Relaxed structures from a DFT study of interstitial O at the perfect basal screw dislocation in GaN (P63mc)

They can include metastable forms and reference structures, such as a clean host or a free molecule. Learned potentials proposed many of the starting structures, and made any amorphous part.

The defect in the perfect supercell (Ga288N288O, charge +2, net moment 1.4 μB), relaxed in r2SCAN:
577
Lattice="16.5425 -15.5511 0 16.5425 15.5511 0 0 0 12.7345" pbc="T T T"
N 14.707 -11.01 -0.001
Ga 18.384 -10.368 0
N 18.382 -8.418 0
Ga 14.707 -7.777 0
N 14.708 -5.827 -0.001
Ga 20.217 -2.592 -0.001
N 15.627 -13.623 1.59
Ga 17.484 -12.997 1.59
N 11.948 -11.011 1.59
N 17.468 -11.036 1.59
Ga 15.632 -10.373 1.59
Ga 21.154 -10.346 1.589
N 10.112 -8.418 1.59
N 15.629 -8.423 1.59
N 21.142 -8.403 1.59
Ga 11.95 -7.779 1.59
Ga 17.464 -7.774 1.59
Ga 22.98 -7.77 1.59
N 6.437 -5.824 1.589
N 11.951 -5.827 1.589
N 17.463 -5.824 1.589
N 22.974 -5.821 1.59
Ga 10.115 -5.189 1.589
Ga 15.625 -5.185 1.589
Ga 21.136 -5.184 1.589
Ga 26.643 -5.191 1.589
N 4.6 -3.227 1.59
N 10.116 -3.236 1.589
N 15.626 -3.234 1.59
N 21.134 -3.232 1.59
N 26.636 -3.238 1.59
Ga 6.447 -2.595 1.59
Ga 11.954 -2.597 1.59
Ga 17.463 -2.593 1.59
Ga 22.97 -2.593 1.591
Ga 28.469 -2.604 1.591
N 6.458 -0.64 1.589
N 11.958 -0.644 1.589
N 17.464 -0.641 1.589
N 22.97 -0.641 1.59
N 28.465 -0.647 1.59
O 1.533 -0.231 1.589
Ga 4.635 0.01 1.589
Ga 10.124 -0.005 1.589
Ga 15.627 -0.003 1.589
Ga 21.134 -0.001 1.589
Ga 26.627 -0.004 1.59
Ga 31.885 0.027 1.588
N 10.116 1.948 1.589
N 26.647 1.949 1.59
N 4.605 1.962 1.589
N 15.627 1.95 1.589
N 21.137 1.952 1.59
Ga 6.454 2.595 1.589
Ga 11.954 2.585 1.59
Ga 17.464 2.589 1.59
Ga 22.975 2.59 1.591
Ga 28.482 2.591 1.59
N 6.441 4.546 1.589
N 11.948 4.537 1.589
N 17.464 4.543 1.59
N 22.978 4.542 1.59
Ga 10.112 5.178 1.589
Ga 15.624 5.176 1.589
Ga 21.141 5.178 1.589
Ga 26.651 5.181 1.59
N 10.105 7.13 1.59
N 15.62 7.132 1.59
N 21.142 7.132 1.59
Ga 11.943 7.763 1.59
Ga 17.46 7.764 1.59
Ga 22.98 7.772 1.59
N 11.938 9.716 1.59
N 17.451 9.731 1.59
Ga 15.569 10.286 1.589
Ga 21.145 10.363 1.589
N 15.528 12.22 1.59
Ga 17.393 12.667 1.592
N 16.964 14.547 1.59
N 18.419 -13.534 3.226
Ga 14.699 -12.953 3.191
N 14.708 -11.01 3.181
N 20.235 -10.981 3.182
Ga 12.866 -10.369 3.181
Ga 18.384 -10.368 3.179
N 12.87 -8.419 3.181
N 18.382 -8.418 3.18
N 23.894 -8.415 3.182
Ga 9.194 -7.78 3.182
Ga 14.707 -7.777 3.18
Ga 20.22 -7.772 3.183
N 9.195 -5.827 3.181
N 14.708 -5.827 3.18
N 20.218 -5.822 3.182
N 25.728 -5.827 3.183
Ga 7.359 -5.189 3.181
Ga 12.87 -5.188 3.18
Ga 18.38 -5.183 3.181
Ga 23.891 -5.184 3.182
N 7.36 -3.235 3.181
N 12.871 -3.236 3.181
N 18.38 -3.232 3.182
N 23.886 -3.233 3.183
N 29.378 -3.247 3.188
Ga 3.689 -2.6 3.183
Ga 9.201 -2.598 3.182
Ga 14.709 -2.595 3.182
Ga 20.217 -2.592 3.182
Ga 25.722 -2.597 3.185
N 31.164 -0.661 3.223
N 3.769 -0.639 3.22
N 9.207 -0.645 3.181
N 14.711 -0.643 3.181
N 20.218 -0.64 3.182
N 25.721 -0.643 3.185
Ga 7.378 -0.002 3.182
Ga 12.874 -0.005 3.18
Ga 18.381 -0.001 3.181
Ga 23.884 -0.002 3.183
Ga 29.337 -0.004 3.206
N 12.871 1.948 3.181
N 29.405 1.948 3.183
N 7.362 1.95 3.183
N 18.382 1.952 3.181
N 23.892 1.951 3.183
Ga 3.726 2.638 3.19
Ga 9.202 2.589 3.182
Ga 14.709 2.587 3.182
Ga 20.22 2.59 3.183
Ga 25.729 2.59 3.183
N 9.195 4.541 3.182
N 14.706 4.54 3.182
N 20.221 4.544 3.182
N 25.734 4.542 3.182
Ga 7.36 5.186 3.182
Ga 12.865 5.172 3.181
Ga 18.383 5.179 3.181
Ga 23.896 5.181 3.181
N 12.858 7.123 3.183
N 18.382 7.136 3.182
N 23.898 7.134 3.182
Ga 14.695 7.749 3.192
Ga 9.19 7.772 3.183
Ga 20.226 7.764 3.183
N 14.683 9.697 3.201
N 20.229 9.72 3.182
Ga 18.392 10.325 3.197
Ga 12.847 10.35 3.186
N 18.391 12.295 3.188
Ga 14.667 12.926 3.189
Ga 2.05 0.134 3.427
N 15.63 -13.599 4.772
Ga 17.455 -12.921 4.801
N 11.949 -11.01 4.774
N 17.461 -10.986 4.78
Ga 15.62 -10.359 4.776
Ga 21.149 -10.354 4.78
N 10.113 -8.418 4.773
N 15.624 -8.413 4.773
N 21.14 -8.408 4.776
Ga 11.951 -7.779 4.774
Ga 17.463 -7.776 4.773
Ga 22.979 -7.773 4.775
N 6.439 -5.826 4.774
N 11.952 -5.828 4.773
N 17.463 -5.825 4.772
N 22.974 -5.822 4.774
Ga 10.115 -5.189 4.773
Ga 15.625 -5.186 4.772
Ga 21.136 -5.183 4.773
Ga 26.642 -5.19 4.776
N 4.603 -3.234 4.774
N 10.116 -3.236 4.773
N 15.626 -3.234 4.773
N 21.134 -3.231 4.774
N 26.637 -3.238 4.778
Ga 6.449 -2.602 4.776
Ga 11.954 -2.597 4.773
Ga 17.462 -2.593 4.774
Ga 22.97 -2.593 4.776
Ga 28.47 -2.603 4.782
N 0.927 -0.636 4.76
N 6.481 -0.648 4.786
N 11.958 -0.644 4.773
N 17.464 -0.641 4.773
N 22.97 -0.64 4.775
N 28.457 -0.649 4.795
Ga 4.675 0.003 4.814
Ga 10.124 -0.005 4.773
Ga 15.628 -0.003 4.772
Ga 21.134 -0.001 4.773
Ga 26.626 -0.002 4.783
Ga 32.155 0.004 4.766
N 10.117 1.948 4.774
N 26.648 1.95 4.775
N 4.616 1.956 4.781
N 15.627 1.95 4.773
N 21.137 1.952 4.774
Ga 6.457 2.598 4.779
Ga 11.955 2.586 4.774
Ga 17.465 2.589 4.774
Ga 22.975 2.59 4.775
Ga 28.484 2.592 4.778
N 6.44 4.547 4.774
N 11.95 4.538 4.775
N 17.465 4.542 4.774
N 22.978 4.543 4.774
Ga 10.113 5.18 4.774
Ga 15.625 5.173 4.775
Ga 21.14 5.18 4.774
Ga 26.652 5.181 4.773
N 10.107 7.131 4.775
N 15.624 7.125 4.778
N 21.141 7.134 4.775
Ga 11.943 7.767 4.777
Ga 17.46 7.762 4.778
Ga 22.98 7.771 4.775
N 11.937 9.72 4.78
N 17.458 9.718 4.78
Ga 15.618 10.354 4.774
Ga 21.146 10.361 4.776
N 15.623 12.317 4.768
Ga 17.461 12.947 4.767
N 18.387 -13.6 6.369
Ga 14.701 -12.96 6.368
N 14.706 -11.01 6.365
N 20.221 -11.004 6.364
Ga 12.866 -10.37 6.366
Ga 18.386 -10.355 6.37
N 12.869 -8.419 6.365
N 18.383 -8.409 6.367
N 23.895 -8.415 6.366
Ga 9.195 -7.78 6.366
Ga 14.705 -7.775 6.366
Ga 20.221 -7.769 6.367
N 9.196 -5.828 6.365
N 14.707 -5.825 6.365
N 20.218 -5.82 6.365
N 25.727 -5.827 6.368
Ga 7.36 -5.19 6.366
Ga 12.87 -5.187 6.364
Ga 18.38 -5.183 6.364
Ga 23.89 -5.185 6.366
N 7.362 -3.237 6.367
N 12.872 -3.236 6.364
N 18.379 -3.232 6.365
N 23.887 -3.233 6.367
N 29.407 -3.236 6.365
Ga 3.683 -2.597 6.365
Ga 9.202 -2.599 6.367
Ga 14.709 -2.595 6.365
Ga 20.216 -2.592 6.366
Ga 25.722 -2.596 6.37
N 3.684 -0.638 6.366
N 9.213 -0.646 6.369
N 14.712 -0.643 6.364
N 20.216 -0.64 6.365
N 25.719 -0.643 6.373
N 31.251 -0.642 6.361
Ga 1.844 0 6.392
Ga 7.386 -0.002 6.376
Ga 12.876 -0.005 6.363
Ga 18.38 -0.001 6.364
Ga 23.884 -0.001 6.368
Ga 29.403 -0.006 6.367
N 12.873 1.948 6.365
N 29.41 1.947 6.365
N 7.367 1.95 6.369
N 18.382 1.951 6.365
N 23.892 1.951 6.367
Ga 3.687 2.598 6.369
Ga 9.204 2.59 6.367
Ga 14.709 2.587 6.366
Ga 20.219 2.59 6.366
Ga 25.73 2.59 6.368
N 9.195 4.542 6.366
N 14.707 4.539 6.367
N 20.221 4.543 6.366
N 25.734 4.542 6.366
Ga 7.36 5.185 6.367
Ga 12.869 5.178 6.365
Ga 18.383 5.179 6.366
Ga 23.896 5.181 6.365
N 12.867 7.131 6.366
N 18.383 7.133 6.367
N 23.898 7.134 6.366
Ga 9.19 7.773 6.367
Ga 14.703 7.769 6.367
Ga 20.221 7.771 6.366
N 14.702 9.724 6.367
N 20.22 9.727 6.365
Ga 12.861 10.36 6.366
Ga 18.383 10.362 6.367
N 18.382 12.322 6.361
Ga 14.7 12.953 6.365
N 15.627 -13.601 7.957
Ga 17.463 -12.954 7.957
N 11.949 -11.012 7.957
N 17.465 -11.005 7.957
Ga 15.624 -10.367 7.957
Ga 21.143 -10.364 7.956
N 10.113 -8.419 7.957
N 15.626 -8.416 7.957
N 21.138 -8.414 7.957
Ga 11.95 -7.779 7.957
Ga 17.462 -7.77 7.957
Ga 22.976 -7.775 7.957
N 6.436 -5.826 7.957
N 11.953 -5.828 7.957
N 17.462 -5.821 7.957
N 22.971 -5.824 7.957
Ga 10.116 -5.19 7.956
Ga 15.624 -5.184 7.956
Ga 21.135 -5.181 7.956
Ga 26.648 -5.188 7.957
N 4.6 -3.232 7.957
N 10.118 -3.238 7.957
N 15.625 -3.233 7.957
N 21.132 -3.231 7.957
N 26.648 -3.234 7.958
Ga 6.443 -2.598 7.957
Ga 11.956 -2.597 7.957
Ga 17.463 -2.593 7.957
Ga 22.968 -2.593 7.958
Ga 28.485 -2.598 7.958
N 0.914 -0.649 7.957
N 6.446 -0.642 7.956
N 11.964 -0.645 7.956
N 17.464 -0.641 7.957
N 22.966 -0.641 7.957
N 28.488 -0.644 7.957
Ga 4.612 0 7.957
Ga 10.132 -0.004 7.956
Ga 15.627 -0.004 7.956
Ga 21.131 -0.001 7.956
Ga 26.646 -0.004 7.957
Ga 32.158 -0.001 7.957
N 10.121 1.948 7.956
N 15.627 1.949 7.957
N 26.651 1.949 7.958
N 4.604 1.952 7.957
N 21.136 1.952 7.957
Ga 6.445 2.593 7.957
Ga 11.957 2.588 7.957
Ga 17.464 2.589 7.958
Ga 22.974 2.591 7.958
Ga 28.488 2.587 7.958
N 6.437 4.544 7.956
N 11.952 4.541 7.957
N 17.463 4.542 7.957
N 22.977 4.544 7.957
Ga 10.115 5.181 7.956
Ga 15.626 5.179 7.956
Ga 21.139 5.182 7.957
Ga 26.653 5.18 7.957
N 10.11 7.133 7.957
N 15.625 7.134 7.957
N 21.14 7.135 7.957
Ga 11.947 7.771 7.957
Ga 17.463 7.772 7.958
Ga 22.979 7.771 7.957
N 11.944 9.724 7.957
N 17.462 9.729 7.957
Ga 15.62 10.361 7.957
Ga 21.143 10.363 7.957
N 15.622 12.317 7.957
Ga 17.459 12.945 7.958
N 18.387 -13.6 9.545
Ga 14.701 -12.961 9.547
N 14.706 -11.01 9.549
N 20.221 -11.004 9.549
Ga 12.866 -10.37 9.548
Ga 18.386 -10.355 9.544
N 12.869 -8.419 9.549
N 18.383 -8.409 9.547
N 23.895 -8.415 9.548
Ga 9.195 -7.78 9.549
Ga 14.705 -7.775 9.549
Ga 20.221 -7.769 9.547
N 9.196 -5.828 9.548
N 14.707 -5.825 9.549
N 20.218 -5.82 9.548
N 25.727 -5.827 9.546
Ga 7.36 -5.19 9.546
Ga 12.87 -5.187 9.548
Ga 18.38 -5.183 9.549
Ga 23.89 -5.185 9.547
N 7.361 -3.237 9.546
N 12.872 -3.236 9.549
N 18.379 -3.232 9.549
N 23.887 -3.233 9.547
N 29.407 -3.236 9.55
Ga 3.683 -2.597 9.549
Ga 9.202 -2.599 9.547
Ga 14.709 -2.595 9.55
Ga 20.216 -2.592 9.55
Ga 25.722 -2.596 9.546
N 3.684 -0.638 9.547
N 9.213 -0.646 9.543
N 14.712 -0.643 9.549
N 20.216 -0.64 9.549
N 25.718 -0.643 9.542
Ga 1.845 0 9.522
Ga 7.386 -0.002 9.537
Ga 12.876 -0.005 9.548
Ga 18.38 -0.001 9.548
Ga 23.884 -0.001 9.545
Ga 29.403 -0.006 9.547
N 12.873 1.948 9.548
N 7.367 1.95 9.544
N 18.382 1.951 9.549
N 23.892 1.952 9.549
Ga 3.687 2.598 9.545
Ga 9.204 2.59 9.546
Ga 14.709 2.587 9.549
Ga 20.219 2.59 9.549
Ga 25.729 2.59 9.548
N 9.195 4.542 9.547
N 14.707 4.539 9.547
N 20.221 4.543 9.548
N 25.734 4.542 9.549
Ga 7.36 5.185 9.546
Ga 12.869 5.178 9.547
Ga 18.383 5.179 9.547
Ga 23.896 5.181 9.548
N 12.867 7.131 9.548
N 18.383 7.134 9.547
N 23.898 7.134 9.549
Ga 9.19 7.773 9.548
Ga 14.703 7.769 9.548
Ga 20.221 7.771 9.549
N 14.702 9.724 9.548
N 20.22 9.727 9.549
Ga 12.861 10.36 9.548
Ga 18.383 10.362 9.547
N 31.251 -0.642 9.553
N 29.409 1.947 9.55
N 18.382 12.322 9.554
Ga 14.7 12.953 9.55
N 15.63 -13.599 11.143
Ga 17.455 -12.921 11.113
N 11.949 -11.009 11.141
N 17.461 -10.986 11.134
Ga 15.62 -10.359 11.138
Ga 21.149 -10.354 11.132
N 10.113 -8.418 11.141
N 15.624 -8.413 11.141
N 21.14 -8.408 11.138
Ga 11.951 -7.779 11.141
Ga 17.463 -7.776 11.142
Ga 22.979 -7.773 11.14
N 6.439 -5.826 11.14
N 11.952 -5.828 11.14
N 17.463 -5.825 11.141
N 22.974 -5.822 11.14
Ga 10.115 -5.189 11.14
Ga 15.625 -5.186 11.14
Ga 21.136 -5.183 11.14
Ga 26.642 -5.19 11.138
N 4.602 -3.234 11.14
N 10.116 -3.236 11.14
N 15.626 -3.234 11.141
N 21.134 -3.231 11.141
N 26.637 -3.238 11.137
Ga 6.449 -2.602 11.138
Ga 11.954 -2.597 11.141
Ga 17.462 -2.593 11.142
Ga 22.97 -2.593 11.14
Ga 28.469 -2.603 11.133
N 6.481 -0.648 11.127
N 11.958 -0.644 11.14
N 17.464 -0.641 11.141
N 22.97 -0.64 11.139
N 28.456 -0.649 11.119
Ga 4.675 0.004 11.099
Ga 10.124 -0.005 11.139
Ga 15.628 -0.003 11.14
Ga 21.134 -0.001 11.14
Ga 26.625 -0.002 11.131
Ga 32.154 0.003 11.148
N 10.117 1.948 11.139
N 4.617 1.956 11.132
N 15.627 1.95 11.141
N 21.137 1.952 11.141
N 26.648 1.95 11.14
Ga 6.457 2.598 11.134
Ga 11.955 2.586 11.139
Ga 17.465 2.589 11.141
Ga 22.974 2.59 11.141
Ga 28.483 2.592 11.138
N 6.44 4.547 11.138
N 11.95 4.538 11.138
N 17.465 4.542 11.14
N 22.978 4.543 11.141
Ga 10.113 5.179 11.139
Ga 15.625 5.173 11.137
Ga 21.14 5.18 11.139
Ga 26.652 5.181 11.14
N 10.106 7.131 11.139
N 15.624 7.125 11.136
N 21.141 7.134 11.139
Ga 11.943 7.767 11.138
Ga 17.46 7.762 11.137
Ga 22.98 7.771 11.14
N 11.937 9.719 11.134
N 17.458 9.718 11.134
Ga 15.618 10.354 11.139
Ga 21.146 10.361 11.137
N 15.623 12.316 11.146
Ga 17.461 12.947 11.149
N 0.927 -0.636 11.155
Ga 2.051 0.136 12.486
N 18.419 -13.532 12.688
Ga 14.699 -12.954 12.724
N 20.235 -10.98 12.731
Ga 12.865 -10.369 12.733
N 12.87 -8.419 12.733
N 23.894 -8.415 12.732
Ga 9.194 -7.779 12.733
Ga 20.22 -7.772 12.731
N 9.195 -5.827 12.732
N 20.218 -5.822 12.732
N 25.728 -5.827 12.732
Ga 7.359 -5.189 12.732
Ga 12.87 -5.188 12.732
Ga 18.38 -5.183 12.732
Ga 23.891 -5.184 12.731
N 7.36 -3.235 12.732
N 12.871 -3.236 12.732
N 18.38 -3.232 12.733
N 23.886 -3.233 12.732
N 29.378 -3.247 12.727
Ga 3.689 -2.599 12.731
Ga 9.201 -2.598 12.732
Ga 14.709 -2.595 12.733
Ga 25.722 -2.596 12.731
N 31.162 -0.662 12.69
N 3.769 -0.639 12.693
N 9.207 -0.645 12.731
N 14.711 -0.643 12.732
N 20.218 -0.64 12.732
N 25.721 -0.643 12.729
Ga 7.378 -0.002 12.73
Ga 12.874 -0.005 12.731
Ga 18.381 -0.001 12.732
Ga 23.884 -0.002 12.731
Ga 29.337 -0.004 12.707
N 12.871 1.948 12.732
N 29.405 1.948 12.733
N 7.362 1.951 12.73
N 18.382 1.952 12.733
N 23.892 1.951 12.733
Ga 3.726 2.638 12.724
Ga 9.202 2.589 12.731
Ga 14.709 2.587 12.733
Ga 20.22 2.59 12.733
Ga 25.729 2.59 12.732
N 9.195 4.541 12.731
N 14.706 4.54 12.732
N 20.221 4.544 12.732
N 25.734 4.542 12.732
Ga 7.36 5.186 12.73
Ga 12.865 5.172 12.731
Ga 18.383 5.179 12.732
Ga 23.896 5.181 12.732
N 12.858 7.123 12.731
N 18.382 7.136 12.732
N 23.898 7.134 12.733
Ga 14.695 7.748 12.723
Ga 9.19 7.772 12.732
Ga 20.226 7.764 12.733
N 14.683 9.697 12.713
N 20.229 9.72 12.732
Ga 18.391 10.325 12.716
Ga 12.847 10.35 12.727
N 18.39 12.296 12.728
Ga 14.667 12.927 12.726
